DFT results

- La3TiSb5 (space group P63/mcm): a learned potential, Reuss's bound at 300 K, on a structure that the potential relaxed and DFT didn't Reuss bulk modulus at 300 K by a learned potential 65.9 GPa
- RbTl2Cr3O12 (space group C2/m): r²SCAN+rVV10 energy of formation -1.7 eV/atom
- barium indium niobate (space group Fm-3m): DFT (r2SCAN) computed band gap 4.0 eV
- CsBeAs (space group P63/mmc): an independent-particle absorption spectrum (r²SCAN+rVV10, shifted to HSE06's gap) birefringence at 589 nm 0.201, refractive index at 589 nm 2.86, computed height of the onset of absorption above the band gap 0.36 eV
- K6PtTe2 (space group Fm-3m): DFT (PBE) energy of formation -0.5 eV/atom
- Ru3Rh4P4 (space group P-6m2): time-dependent LDA main peak of electron energy loss by TDDFT 25.9 eV
- Na4Cr2O8·3H2O (space group Fdd2): DFT (r2SCAN) hydrostatic piezoelectric coefficient 2.2 pC/N, least principal strain coefficient in a field along the polar axis -0.5 pC/N, largest piezoelectric shear coefficient 7.1 pC/N, largest coupling of a shear thickness vibration 1.5 %
- KMo2O6 (space group Fm-3m): DFT (r2SCAN) net moment 0.0 μB/atom
- HfTaTc (space group Cmcm): DFT (r2SCAN) energy of formation -0.4 eV/atom
- AgSnBSe4 (space group Pc): r²SCAN+rVV10 energy of formation -0.2 eV/atom
- RaBeCl4 (space group I41/a): time-dependent LDA main peak of electron energy loss by TDDFT 22.7 eV
- SrAs2O6 (space group P-31m): hybrid DFT (HSE06) energy of formation -1.8 eV/atom
- Li2IrN (space group Immm): linear response in r²SCAN electron-phonon coupling λ in r2SCAN 0.38
- Ca4NiO6 (space group R-3c): a learned potential, at 300 K with vibrations, on a structure that the potential relaxed and DFT didn't volume at 300 K with vibrations by a learned potential 12.16 Å³ per atom
- InAlSiS4 (space group Fdd2): DFT (r2SCAN) net moment 0.0 μB/atom
- RbSbBr6 (space group C2/c): r²SCAN+rVV10 volume 32 Å³/atom
- BaBeB2O5 (space group C2): hybrid DFT (HSE06) computed least direct gap 7.16 eV
- SrLaH4 (space group P4/mmm): DFT (r2SCAN) phonon-limited resistivity at 300 K 34 μΩ cm
- RbThTeF3 (space group P3m1), wavelength: 1064: at 1064 nm, r²SCAN carried to HSE06's gap by Miller's rule phase-matched effective d at 1064 nm in the best direction 14.39 pm/V, phase-matched d²/n³ at 1064 nm 23.89 pm²/V², powder's d at 1064 nm 11.54 pm/V, largest d for like polarisations at 1064 nm 17.21 pm/V
- glaserite tripotassium sodium disulfate: r²SCAN+rVV10 bulk modulus 42 GPa, shear modulus 26 GPa, Young's modulus 65 GPa
- Ca2SbO3(OH)3 (space group Pmn21): hybrid DFT (HSE06) computed band gap 5.4 eV
- Sc2Zr4Ru3Pd3 (space group P-3m1): DFT (r2SCAN) least plasma energy over polarisations 4.14 eV, mean ε2 of the transitions between bands from 800 to 2500 nm 32.1
- titanium dioxide (space group P2/m): DFT (r2SCAN) density 4.07 g/cm³; vs experiment: TiO2 (phase not stated): density 4.26 g/cm³
- Na4Bi2Te (space group C2/m), wavelength: 633, thickness: 10: DFT (r2SCAN) chroma C* 12, share of sunlight that a flat surface absorbs 58 %, share of daylight that a film 10 nm thick passes 56 %, width of the hyperbolic range of photon energy 0.00 eV
- BaIn2P (space group P4/nmm): DFT (r2SCAN) volume 32 Å³/atom
- cinnabar-type mercury selenide: r²SCAN+rVV10 hole mass in the heaviest direction 3.41 mₑ, holes' distance to the next band at their edge 0.16 eV, electrons' least distance to the next band, among the states near their edge 1.88 eV, holes' least distance to the next band, among the states near their edge 0.00 eV, distance from the electrons' edge to the other spin's 0.00 eV, distance from the holes' edge to the other spin's 0.00 eV; vs experiment: HgSe (zinc blende, F-43m): hole mass 0.78 m_e (single value)
- BaSrBiSb2 (space group Imm2): linear response in PBEsol electron-phonon coupling λ 1.12
- Cs2GeI3Cl (space group Cmc21): hybrid DFT (HSE06) computed least direct gap 2.33 eV
- K2ZnO2 (space group Cmc21): DFT (r2SCAN) volume 25 Å³/atom
- antimony sulfochloride (space group C2/m): r²SCAN+D4 computed Kane energy of the transition across the least direct gap 0.00 eV
- BaSr2TiO5 (space group Immm): hybrid DFT (HSE06) computed band gap 4.3 eV
- K2TlPb (space group I-42m): r²SCAN+rVV10 volume 37 Å³/atom